Within DFT-PBEsol, YPt in Pnma (using the YNi cell parameters) is found to have a ⟨d_NN⟩ of 2.750 Å and a mean Pt-site bond distance (CN = 2) of 2.733 Å.
NbSeS in P-6m2 was studied in DFT (LDA) (remark: doubtful: it includes the strain energy of another functional's geometry), where its formation energy equals -1.11 eV atom⁻¹.
SiCO4 in P2 (-3.6% biaxial strain in the (010) plane, other dimensions held) was studied in DFT-PBEsol, where its CBM effective mass equals 0.58 m₀.
LiSrV2O6 in Cmmm was studied in PBE+U, where its highest spin magnetic moment among all atomic sites equals 0.680 Bohr magnetons.
Within DFT-PBEsol, ferroelectric LiNbO3 in R3c (+1.5% biaxial strain in the (11-20) plane) is found to have an ε_⊥ (normal to the (11-20) plane) of -0.949 %.
IrPt2 in Immm ((001) biaxial strain, ε_∥ = +3%, ε_⊥ = 0) was studied in DFT-PBE, where its theoretical E_gap equals 0.00 eV.
An atomically thin sheet of Sn2TiS6 was studied in hybrid DFT (HSE06), where its ionization potential (IP) equals 7.39 eV.
Mg3Cu5 in C222 was studied in EAM (force field), where its atomic volume equals 16.0 Å^3/atom.
MnPd2Cu in Fm-3m was studied in DFT-PBEsol, where its formation energy equals -0.16 eV atom⁻¹.
Within optB88-vdW, ZrPtS4 in C2/m (+1.5% biaxial strain in the (100) plane, other dimensions held) is found to have an E_strain of 4.401 meV/atom and an average in-plane stress (σ_xx + σ_yy)/2 (tensile > 0) of 2.175 GPa.
Within PET-OMat-S (machine-learned potential), HfZr2TiO8 in P2/m (-1% biaxial strain in the (001) plane) is found to have an atomic volume of 12.3 Å^3/atom.
Within Stillinger-Weber (force field), HgZnS2 in P3m1 is found to have a compression modulus of 86 GPa.
Within DFT (r2SCAN), In2GaN2Sb in Imm2 is found to have a density of states within about 0.2 eV of the Fermi energy of 0.135 states/eV per atom.
Within revPBE, Na3SbTe4 in Pm-3m (using the Ag3SbTe4 cell parameters) (remark: doubtful) is found to have a density of states within about 0.2 eV of the Fermi energy of 0.649 states/eV per atom.
WMoS3Se in P3m1 (+2% biaxial strain in the (0001) plane) was studied in r²SCAN+D3(BJ)-ATM, where its lowest zone-center optical phonon frequency (negative if imaginary) equals 24.21 1/cm, its average ε_∞ equals 11.82 and its n_avg (long-wavelength limit, mean over directions) equals 3.438.
Within PET-OMat-S (machine-learned potential), Cd3HgSTe3 in Pmm2 is found to have a compression modulus of 37 GPa.
Within DFT-PBEsol, NiCuAl in P3m1 is found to have a C13 of 95.57 GPa, a C33 of 300.3 GPa, a C44 of 57.88 GPa, a free-carrier plasma energy averaged over all directions of 5.926 eV, a bare in-plane plasma frequency ω_p,ab of 5.392 eV and a bare c-axis plasma frequency ω_p,c of 6.871 eV.
MoTaS2Se2 in P-6m2 was studied in DFT-PBE, where its density of states within about 0.2 eV of the Fermi energy equals 0.442 states/eV per atom.
Within DFT (LDA), PtGe2 (platinum digermanide) in P6/mmm is found to have a density of states within about 0.2 eV of the Fermi energy of 0.730 states/eV per atom and a mean magnitude of the group velocity on the Fermi surface of 5.632 10⁵ m/s.
AlN (aluminium nitride) (ε_biax = -1.6% in the (10-10) plane) was studied in r²SCAN+D3(BJ), where its directionally averaged hole effective mass (harmonic mean) equals 0.691 m₀, its E_strain equals 7.188 meV/atom and its average in-plane stress (σ_xx + σ_yy)/2 (tensile > 0) equals -7.077 GPa.
Hf3VS8 in P-3m1 (ε_biax = -2% in the (0001) plane) was studied in HSE03, where its net spin moment equals 0.08 Bohr magnetons per atom.
ordered W0.25Mo0.75S2 in Pmm2 (ε_biax = -1% in the (010) plane) was studied in HSE06@PBE, where its theoretical direct gap E_g,dir equals 1.842 eV.
CsScNb2O7 in P4/mmm was studied in DFT-PBEsol, where its formation energy equals -2.65 eV atom⁻¹.
LaYO3 in P3m1 was studied in DFT (LDA), where its theoretical direct gap E_g,dir equals 4.306 eV.
As measured, unstrained Ag2CO3 (monoclinic, P21/m) has a band gap of 2.5 eV. Within HSE06@PBE, Ag2CO3 (disilver carbonate) in C2/m (using the Na2CO3 cell parameters) is found to have a theoretical E_gap of 2.20 eV.
NiPdGeSi in Pm (ε_biax = -2% in the (100) plane) was studied in DFT-PBEsol, where its atomic volume equals 13.7 Å^3/atom.
ordered Si0.5Ge0.5 in Pmma was studied in DFT (LDA), where its lattice constant a equals 3.896 Å, its b-axis length equals 3.901 Å, its lattice parameter c equals 5.499 Å, its ρ equals 4.002 g/cm³ and its ⟨d_NN⟩ equals 2.369 Å.
Pb3Sn2TiO9 in Pm (+0.8% biaxial strain in the (001) plane) was studied in AM05 (remark: doubtful), where its directionally averaged hole effective mass (harmonic mean) equals 0.832 m₀.
tetragonal bismuth(III) oxybromide (+1.5% axial strain along [100] at fixed cross-section) was studied in optB88-vdW (remark: doubtful), where its directionally averaged hole effective mass (harmonic mean) equals 1.323 m₀.
Within PET-OMat-S (machine-learned potential), GaIn2BBi4 in P3m1 (remark: without LO-TO splitting) is found to have a highest phonon wavenumber at q = 0 (without LO–TO splitting) of 418 1/cm.
B2 ScAg was studied in DFT (r2SCAN), where its C44 equals 48.35 GPa, its Poisson's ratio (Voigt–Reuss–Hill average) equals 0.320, its longitudinal wave speed c_L in a polycrystal equals 4.659 km/s, its v_t (polycrystal) equals 2.396 km/s and its elastic Debye temperature θ_D equals 294.5 K.
ordered AlAs0.25P0.75 in P-43m was studied in HSE06@PBE, where its theoretical direct gap E_g,dir equals 1.972 eV.